First-principles data

## thermal ALD of CoSi on Co/Si-terminated CoSi(100) from Co2(CO)8, then Si2Cl6, then H2, doses: 10 Pa for 2 s then 100 Pa for 10 s then 100 Pa for 10 s, with 5 s purges
a mean-field microkinetic model on r²SCAN+rVV10//rev-vdW-DF2 (worse than guessing on published processes) results
remark: this model missed its lab check; growth from the precursor alone may be false; the model has no sink for the precursor's carbon, so any that stays limits growth; the slab's lower magnetic state isn't used; unlimited, CVD-like growth from an endless supply of gas, off the film's composition, with solid C favoured
net GPC (Co, 200 °C): 5.0 atoms/nm²
net GPC (Si, 200 °C): 0.34 atoms/nm²
net GPC (Co, 300 °C): 2700 atoms/nm²
net GPC (Si, 300 °C): 2.0 atoms/nm²
net GPC (Co, 400 °C): 160000 atoms/nm²
net GPC (Si, 400 °C): 6.9 atoms/nm²

## thermal ALD of CoSi2 on Si-terminated CoSi2(111) using Co(CH2CHCH2)(CO)3 and then Si3H8, doses: 10 Pa for 2 s then 100 Pa for 10 s, with 5 s purges
a mean-field microkinetic model on r²SCAN+rVV10//rev-vdW-DF2 (worse than guessing on published processes) results
remark: this model missed its lab check; growth from the precursor alone may be false; the model has no sink for the precursor's carbon, so any that stays limits growth; unlimited, CVD-like growth from an endless supply of gas, with solid C favoured
net GPC (Co, 400 °C): 7.2 atoms/nm²
net GPC (Si, 400 °C): 14 atoms/nm²